First-principles data

1. elementary step H2O* + * → OH* + H* on Ru(0001): RPBE//rev-vdW-DF2 activation barrier from the adsorbed reactant 0.89 eV, energy of the transition state relative to the gas-phase reactant 0.72 eV